Calculated properties

elementary step CH3CH2OH(ad) → CH2CH2OH(ad) + H(ad) on acac-modified Mo(110) (ligand density 2.3 nm⁻²), 1.75 nm² cell, acac: acetylacetonate; RPBE//rev-vdW-DF2 (remark: the layer has a lower arrangement that the search missed; the reactant is unbound in this method, so this means little); Ea from the adsorbed reactant: 1.20 eV
splitting of surface-bound CH3CH2I into surface-bound CH2CH2I and one hydrogen adatom on rhodium (111) precovered with methylcyclopentadienyl at an areal density of 1.9 nm⁻², surface cell area 1.57 nm²; rev-vdW-DF2 (remark: this method missed its lab check on clean surfaces' barriers; only an estimate, as no saddle converged; a reactant or product has no intact minimum; further bonds break past the saddle); Ea from the adsorbed reactant: 0.94 eV
the reaction Ir(C2H4)2(acac)* → Ir(CH3C(O)CC(CH3)O)(C2H4)2* + H* on Ir(111) precovered with 5.6 CO per nm², 1.61 nm² cell, acac: acetylacetonate; optB88-vdW//rev-vdW-DF2 (remark: the same calculation in rev-vdW-DF2 missed its lab check on clean surfaces' barriers; the barrier may be too high, as the path starts above the reactants' lowest state); Ea from the adsorbed reactant: 1.19 eV; saddle-point energy with respect to the gaseous reactant: -0.50 eV
HCOOH* → HCOO* + H* on Ru(0001) precovered with 2.9 PF3/nm², surface cell area 1.02 nm²; RPBE//rev-vdW-DF2; Ea from the adsorbed reactant: 0.46 eV; reverse Ea relative to isolated adsorbed products: 1.21 eV; coverage-induced shift of the transition-state energy from its clean-surface value, both relative to the gas phase: 0.06 eV
surface reaction SiH3N(CH3)2* → SiH2N(CH3)2* + H* over Si-terminated CoSi2(111) with a preadsorbed ethylcyclopentadienyl density of 3.4 per nm², surface cell area 1.49 nm²; r²SCAN+rVV10//rev-vdW-DF2 (remark: the same calculation in rev-vdW-DF2 missed its lab check on clean surfaces' barriers; the layer has a lower arrangement that the search missed; the barrier may be too high, as the path starts above the reactants' lowest state); Ea from the adsorbed reactant: 1.70 eV; saddle-point energy with respect to the gaseous reactant: 1.28 eV